Computed values

At the r²SCAN+rVV10 level, a neutral S vacancy in Bi2GeS4 (space group R-3m) (site 6c at 0 0 0.13, S-rich) shows a unrelaxed formation energy of 1.84 eV and a change of net moment of 0.0 μB.
At the r2SCAN level, a neutral Ni vacancy in Ni7Pt (space group Fm-3m) (site 4a at 0 0 0, Ni-rich) shows a unrelaxed formation energy of 1.41 eV and a change of net moment of -0.8 μB.
At the r2SCAN level, a neutral missing Zr atom in ZrMnSi (space group Pnma, orthorhombic) (Zr-rich limit) shows a unrelaxed formation energy of 4.39 eV and a change of net moment of 0.8 μB.
According to r²SCAN+rVV10, a neutral Al vacancy in antiperovskite La3AlN (space group Pm-3m) (Al-rich) has a unrelaxed formation energy of 3.11 eV.
According to r2SCAN, a neutral missing Ni atom in LaNi2Si2 (space group I4/mmm, tetragonal) (Ni-rich limit) has a unrelaxed formation energy of 1.71 eV and a change of net moment of 0.0 μB.
At the r²SCAN+rVV10 level, a neutral Se vacancy in Pb3Pa2Se8 (space group C2/m) (site 4i at 0.36 0 0.27, Se-rich) shows a unrelaxed formation energy of 2.66 eV and a change of net moment of 2 μB.
At the r2SCAN level, a neutral missing O atom in CaTi5O11 (space group Pnma, orthorhombic) (O-rich growth conditions, 4c site at fractional coordinates (0.42, 0.25, 0.5)) shows a unrelaxed formation energy of 5.86 eV.
According to r2SCAN, a neutral missing In atom in YPt4In4 (space group P63/mmc, hexagonal) (4f (1/3, 2/3, z) with z = 0.54, In-rich chemical potentials) has a unrelaxed formation energy of 2.50 eV and a change of net moment of 0.0 μB.